Simulation summary

We ran ωB97M-V//ωB97X-D3(BJ) on the gas-phase ion-pair formation e⁻ + LaCl2(NMe2) → LaCl2⁻ + NMe2⁺ (rearranged) + e⁻ (remark: not checked against measurements) and found that its thermochemical threshold energy at 0 K is 8.25 eV.
We ran CCSD(T)//ωB97X-D3(BJ) on the gas-phase dissociative ionization e⁻ + In(MeCp)Me → InMe⁺ + MeCp + 2 e⁻ (remark: not checked against measurements) and found that its thermochemical threshold energy at 0 K is 8.55 eV.
When the gas-phase ion-pair formation e⁻ + PtCl2(tmeda) → PtCl(tmeda)⁺ + Cl⁻ + e⁻ (tmeda: tetramethylethylenediamine) is calculated with r²SCAN-D4//ωB97X-D3(BJ) (remark: not checked against measurements), the thermochemical threshold energy at 0 K is 6.34 eV.
We ran ωB97M-V//ωB97X-D3(BJ) on the gas-phase dissociative electron attachment e⁻ + CrCp(CO)2(NO) → Cr(CO)2(NO)⁻ + Cp (remark: not checked against measurements; the double hybrid and the other functionals disagree; spin-contaminated) and found that its thermochemical threshold energy at 0 K is 2.79 eV.